Calculated properties

| Compound | Case | Theory | Remark | min. d(In–P), adsorbate In to surface P [Å] | min. d(C–In), adsorbate C to surface In [Å] | Largest change in indium-carbon bond length on adsorption [Å] |
|---|---|---|---|---|---|---|
| Me3In on the clean (110) face of InP | molecular adsorption, coverage 0.68 nm⁻² | r2SCAN+rVV10 | partly dissociated, with a bond stretched by over 18%; at best metastable, as a reacted form is lower in r2SCAN+rVV10 | 2.61 | 2.24 | 0.487 |